Computed values

Compound, Space group, System, lab value, Functional, Result
Sn₄Ge₃C, P4̄3m, -, -, PBEsol, formation energy per atom 0.4 eV per atom
ScInAl₂N₄, P2/m, "neutral In antisite on the Al site (site 1 of 2), 32-atom cell", -, PBE, average displacement of first-nearest-neighbor atoms away from the defect site 0.126 Å; largest host-atom relaxation distance 0.130 Å
thallium arsenic selenide, R3m, -, "a = 9.87, c = 7.094 Å (single crystal)", r2SCAN, unit-cell edge length a 10.06 Å; lattice parameter c 7.215 Å
ordered In₀.₅Ga₀.₅Se, R3m, -, -, PET-MAD-S 1.6+D3(BJ) (machine-learned potential), mean atomic volume 27 Å3/atom